With DFT-PBEsol, we obtain for the band of the bend of OH bonded to Si (mixed with the Si-O stretch of OH bonded to Si; 2 modes per cell) at the reacting site before the step O-HfCl3* + NH3 → O-HfCl2(NH2)* + HCl (earlier: HfCl4 binds at O-H and loses Cl as HCl) on OH-terminated α-cristobalite SiO2(101) with 4.9 single Si-OH groups per nm² (cell covering 1.6 square nanometres) (remark: not checked against measurements) a per-cell infrared absorption intensity for light polarized normal to the surface of 86 km/mol.
Calculations on the band of the symmetric stretch of H bonded to B and Si (mixed with the antisymmetric stretch of H bonded to B and Si; one mode per cell) at the reacting site after the step B2H6(g) → BH3* + BH3(g) (at the two atoms of one dimer (bare Si and bare Si)) on Si(001)-(2×1) surface terminated with hydrogen except at the reaction site (cell covering 2.4 square nanometres) with r2SCAN+rVV10 (remark: not checked against measurements; this method's intensities are noisy on Si and Ge, and weak ones by twofold or more; the product may have lower forms) yield a per-cell infrared absorption intensity for light polarized normal to the surface of 4.3 km/mol.